crystal & symmetry & method & result \\
\hline
CaLa2Pt4Ge3 & P-4m2 & r2SCAN & abs(C$_Q$) for La 34.7 MHz; highest-frequency La NQR line 7.13 MHz \\
Sr2Pt2GaAl & Ibam & r2SCAN & EFG V$_{zz}$ (Sr) 0.77 ×10²¹ V/m²; Sr quadrupolar asymmetry parameter η$_Q$ 0.15; abs(C$_Q$) for Sr 5.65 MHz; highest-frequency Sr NQR line 0.941 MHz; EFG V$_{zz}$ (Ga) 1.89 ×10²¹ V/m²; Ga quadrupolar asymmetry parameter η$_Q$ 0.96 \\